[r²SCAN with independent particles and r²SCAN's gap, at long wavelengths] AlCuGeS4 [I-4], gap: own, wavelength: 193, thickness: 500: n(0) (IPA) = 2.57, independent-particle birefringence Δn in the long-wavelength limit = 0.018
[r²SCAN+rVV10] Cu2SSiTe3Zn (111) [Cm]: surface energy per unit area = 0.55 J/m^2
[r²SCAN, harmonic] TiGeO4 [Cmmm], element: Ti: RMS displacement of Ti along one axis at 298 K (r2SCAN) = 0.064 Å
[r²SCAN, for the best-conducting or the mean polarisation] AuC3Nb2Ta2 [P63/mmc] (remark: above a zero of ε1 at 0.83 eV that is too damped to count): lowest plasmon energy for the electric field along the most conductive direction or averaged over directions = 19.13 eV
[DFT-r2SCAN] RbAu3Ga2 [Pnma]: shear elastic modulus = 22 GPa, Young modulus = 59 GPa
[Boltzmann equation in r²SCAN] Al4CdSSb4 [I-4], temperature: 300: direction-averaged lattice contribution to the thermal conductivity at 300 K from Boltzmann transport theory at the r2SCAN level = 6.79 W m-1 K-1, lattice thermal conductivity along the least conductive direction at 300 K (r2SCAN) = 6.14 W m-1 K-1, r2SCAN anisotropy ratio (max/min) of the lattice thermal conductivity κ_L at 300 K = 1.16, mode-averaged phonon linewidth normalized by frequency at 300 K with the r2SCAN meta-GGA = 1.0 %, coherence fraction κ_C/(κ_P + κ_C) at 300 K from r2SCAN BTE calculations = 0.92 %
[r²SCAN, with independent particles] SrAg2Sn2 [I4/mmm]: film extinction coefficient at 248 nm = 2.14, n_film(248 nm) = 1.29
[DFT-r2SCAN] CdCu2GeSSe3 [Cm]: crystal density = 5.43 g/cm^3, formation energy ΔE_cp relative to the most competing phases = 9 meV atom⁻¹, cohesive energy per atom = 3.35 eV/atom
[r²SCAN+rVV10] AlSb [F-43m]: mean linear thermal expansion coefficient at 300 K within the full quasi-harmonic approximation (r2SCAN) = 4.4 ×10⁻⁶ K⁻¹, degree of cancellation of the positive thermal expansivity contribution by negative-γ phonon modes at T = 300 K (r2SCAN meta-GGA) = 29 %, highest linear thermal expansivity over all directions at 300 K from r2SCAN = 4.3 ×10⁻⁶ K⁻¹, r²SCAN coefficient of thermal expansion along the direction of lowest expansion at 300 K = 4.3 ×10⁻⁶ K⁻¹, thermal expansion coefficient along the axis of lowest expansion at 300 K from dispersion-corrected r2SCAN = 4.3 ×10⁻⁶ K⁻¹; vs experimental value: linear thermal expansion coefficient = 3.7 10⁻⁶/K (zincblende, 300 K)
[r²SCAN+U] Li3Ni5O10 [P1] (remark: without scattering by spins): r2SCAN+U phonon thermal conductivity in the a direction at 300 K from Boltzmann transport theory = 12.31 W m-1 K-1, b-axis κ_L at 300 K from the phonon BTE with r2SCAN+U = 6.10 W m-1 K-1, phonon thermal conductivity in the c direction at 300 K from the BTE with r2SCAN+U force constants = 7.31 W m-1 K-1, largest principal value of the r2SCAN+U BTE lattice thermal conductivity tensor at 300 K = 13.43 W m-1 K-1, average lattice thermal conductivity of the isotopically pure crystal at 300 K (BTE, r2SCAN+U) = 9.60 W m-1 K-1
[DFT-HSE06] alpha-gallia, wavelength: 589: n(589 nm, HSE06) = 1.91, Δn at 589 nm (HSE06 bands) = 0.025
[DFT-r2SCAN] gadolinium orthosilicate (10-1) [C2/c] (remark: perhaps lowered by a distortion): surface energy per unit area = 1.01 J/m^2
[HSE06 with spin-orbit coupling where it matters, averaged at 300 K, over all directions] lithium metathioborate [I-42d]: avg. m_h* at the HSE06 level = 0.53 m_0
[DFT-r2SCAN] ZrTaSb [Pnma]: crystal density = 10.48 g/cm^3, formation energy ΔE_cp relative to the most competing phases = 51 meV atom⁻¹, cohesive energy per atom = 5.90 eV/atom, DOS(E_F) = 0.44 per eV per atom
[r²SCAN+rVV10] MgCd2Te3 [Imm2], temperature: 300: lattice thermal conductivity along [001] at 300 K obtained by solving the BTE with r2SCAN force constants = 4.31 W m-1 K-1
[DFT-r2SCAN] HfIr4Mg3 (113) [P4/mmm]: surface energy per unit area = 2.24 J/m^2